DFT results

crystal	case	theory	remark	¹⁷O NMR quadrupolar coupling parameter C_Q [MHz]
amorphous InGaZnO4 cooled from the melt at 270 K/ps	O atom (bonded to 1 Ga and 2 Zn at 1.82 to 1.97 Å), no defects, quench #2	LAK on r²SCAN geometries	such values missed their lab check; a learned potential made the glass	4.01